compound & symmetry & functional & remark & highest zone-center phonon frequency [cm-1] \\
\hline
rhombohedral RuPt₃GeSi₃ & R3 & MACE-MPA-0 (machine-learned potential) & without LO-TO splitting & 238 \\